| crystal | system | theory | remark | result |
|---|---|---|---|---|
| amorphous indium gallium oxide with an atomic In:Ga ratio of 3:1 | O atom (bonded to 2 In and 1 Ga at 1.78 to 2.11 Å), melt-quench model no. 4, without defects | HSE06 on r2SCAN geometries | such values missed their lab check; a learned potential made the glass | ¹⁷O quadrupolar coupling constant C_Q 4.98 MHz |
| a-InGaZnO$_4$ model prepared by cooling at 270 K/ps | O atom (bonded to 1 Ga and 2 Zn; 3.31 Å from the defect) at an O vacancy (charge +2; the missing O was bonded to 1 Ga and 2 Zn; nearest metals Ga at 2.0 Å, Ga at 3.0 Å, Zn at 3.0 Å, Zn at 3.0 Å and Ga at 3.1 Å) | DFT (r2SCAN) | such values missed their lab check; a learned potential made the glass; includes a lasting rearrangement of the glass | ¹⁷O quadrupolar coupling constant C_Q 5.80 MHz; EFG tensor asymmetry 0.39 |
| amorphous In-Ga-Zn oxide (In:Ga:Zn = 1:1:4) | O atom (bonded to 4 Zn; 3.64 Å from the defect) at an O vacancy holding one H (charge -1; as H on metal; the missing O was bonded to 1 Ga and 2 Zn; nearest metals Ga at 1.9 Å, Zn at 2.0 Å, Zn at 2.5 Å, Zn at 3.5 Å and Zn at 3.6 Å) | DFT (r2SCAN) | such values missed their lab check; a learned potential made the glass; metals trap two of the electrons, and in HSE06 such forms are almost never as stable as charge +1; includes a lasting rearrangement of the glass | ¹⁷O quadrupolar coupling constant C_Q 2.81 MHz; EFG tensor asymmetry 0.79 |
| amorphous oxide with a metal composition of In:Ga:Zn = 5:1:3 | O atom (bonded to 4 In and 1 Zn; to 3 In and 1 Zn without the defect; 3.00 Å from the defect) at interstitial H (charge -1; as H on metal; nearest metals In at 1.8 Å, Ga at 2.0 Å, Ga at 2.6 Å, Zn at 2.8 Å and In at 3.4 Å) | DFT (r2SCAN) | such values missed their lab check; a learned potential made the glass; usually not the lowest form at this charge | ¹⁷O quadrupolar coupling constant C_Q 3.25 MHz; EFG tensor asymmetry 0.31 |